DFT results

crystal  system  method  remark  result
amorphous HfO2 with 6.7 OH per nm²  reaction O-H* + GaCl3 → O-GaCl2* + HCl at a full inhibitor layer of aniline (bound by aniline + OH* → C6H6N* + H2O; 4.2 per nm²), 1.19 nm² cell  rev-vdW-DF2//r²SCAN+rVV10  not checked against measurements; one patch of a glass that a learned potential made  transition-state energy relative to the separated reactants 0.66 eV; ΔE‡ (from the adsorbed state) 1.62 eV; TS energy on the inhibited surface relative to that on the uninhibited surface, each at its best site 1.57 eV; final-state energy with products adsorbed, relative to reactants at infinite separation 0.61 eV; ΔE, separated reactants → separated products -0.03 eV
clean Pt(111) surface  reaction Ru(tmm)(CO)3 → Ru(tmm)(CO)2* + CO* (Ru(tmm)(CO)3 = tricarbonyl(trimethylenemethane)ruthenium) at a full inhibitor layer of acetic acid (bound by AcOH → C2H3O2* + ½ H2; 7.2 per nm²), less one molecule per cell,, 1.67 nm² supercell  optB88-vdW//r²SCAN+rVV10  not checked against measurements; a higher saddle may lie on the way; a surface atom is drawn up, over an unknown barrier; from a constrained structure, not a true saddle; includes a rearrangement of the surface; the inhibitors move aside, over an unknown barrier; the top is only an upper limit; the top may be a constrained point on the way into the layer  transition-state energy relative to the separated reactants 1.95 eV; TS energy on the inhibited surface relative to that on the uninhibited surface, each at its best site 4.98 eV
amorphous Si3N4 with 4.3×10¹⁴ cm⁻² NH2 and 4.3×10¹⁴ cm⁻² NH  reaction N-H* + MoO2Cl2 → N-MoO2Cl* + HCl at a full inhibitor layer of octylphosphonic acid (bound by OctPO3H2 + NH2* → PC8H18O3* + NH3; 4.3 per nm²), less one molecule per cell,, 1.16 nm² supercell  HSE06-D3(BJ)//r²SCAN+rVV10  not checked against measurements; an unconfirmed saddle; its edge-sharing tetrahedra may be unusually reactive; one patch of a glass that a learned potential made; the reference layer relaxed to a lower form; the slab has a lower form  transition-state energy relative to the separated reactants 0.64 eV; ΔE‡ (from the adsorbed state) 1.25 eV
bare Ru(0001)  reaction Ru(EtCp)2 → C14H17Ru* + H* (by C-H scission; Ru(EtCp)2 = bis(ethylcyclopentadienyl)ruthenium) at a full inhibitor layer of (diethylamino)trimethylsilane (bound by SiMe3(NEt2) → SiC7H18N* + ½ H2; 1.9 per nm²), 1.57 nm² cell  rev-vdW-DF2//r²SCAN+rVV10  not checked against measurements; the inhibitors move aside, over an unknown barrier  transition-state energy relative to the separated reactants 0.73 eV; ΔE‡ (from the adsorbed state) 1.29 eV; TS energy on the inhibited surface relative to that on the uninhibited surface, each at its best site 2.57 eV; final-state energy with products adsorbed, relative to reactants at infinite separation 0.00 eV
Mo(110) with a (2×1) overlayer of 0.5 ML O in threefold hollow sites  reaction [C4H9S]* + Ru(tmm)(CO)3 → [C4H9S]Ru(tmm)(CO)2* + CO (Ru(tmm)(CO)3 = tricarbonyl(trimethylenemethane)ruthenium) at a full inhibitor layer of butanethiol (bound by BuSH → C4H9S* + ½ H2; 5.0 per nm²), 1.82 nm² supercell  optB88-vdW//r²SCAN+rVV10  not checked against measurements; from a constrained structure, not a true saddle  transition-state energy relative to the separated reactants 2.44 eV; ΔE‡ (from the adsorbed state) 3.18 eV
amorphous MoO3 slab with a surface OH density of 4.1 per nm², modeling the native oxide on molybdenum  reaction [C4H10O3P]* + Ru(tmm)(CO)3 → [C4H10O3P]Ru(tmm)(CO)2* + CO (Ru(tmm)(CO)3 = tricarbonyl(trimethylenemethane)ruthenium) at a full inhibitor layer of butylphosphonic acid (bound by BuPO3H2 + OH* → PC4H10O3* + H2O; 3.4 per nm²), 1.46 nm² supercell  HSE06-D3(BJ)//r²SCAN+rVV10  not checked against measurements; an unconfirmed saddle; one patch of a glass that a learned potential made  transition-state energy relative to the separated reactants 1.36 eV; ΔE‡ (from the adsorbed state) 1.88 eV
W(110) with a (2×1) overlayer of 0.5 ML O in threefold hollow sites  reaction [C4H9S]* + Ru(EtCp)2 → EtCp* + [C4H9S]Ru(EtCp) (Ru(EtCp)2 = bis(ethylcyclopentadienyl)ruthenium) at a full inhibitor layer of butanethiol (bound by BuSH → C4H9S* + ½ H2; 5.3 per nm²), less one molecule per cell,, 1.70 nm² supercell  optB88-vdW//r²SCAN+rVV10  not checked against measurements; a lower path may exist; from a constrained structure, not a true saddle; the reference layer relaxed to a lower form  transition-state energy relative to the separated reactants 3.93 eV; ΔE‡ (from the adsorbed state) 4.85 eV
OH-terminated amorphous SiO2 (4.1 OH nm⁻²)  reaction [C4H12NSi]* + CoCp(CO)2 → [C4H12NSi]Co(C5H5)(CO)* + CO (CoCp(CO)2 = dicarbonyl(cyclopentadienyl)cobalt) at a full inhibitor layer of bis(dimethylamino)dimethylsilane (bound by SiMe2(NMe2)2 + H* → SiC4H12N* + C2H7N; 2.1 per nm²), less one molecule per cell,, 1.45 nm² supercell  HSE06-D3(BJ)//r²SCAN+rVV10  not checked against measurements; its electronic state is in doubt; one patch of a glass that a learned potential made; the reference layer relaxed to a lower form; the slab has a lower form  transition-state energy relative to the separated reactants 1.16 eV; ΔE‡ (from the adsorbed state) 1.85 eV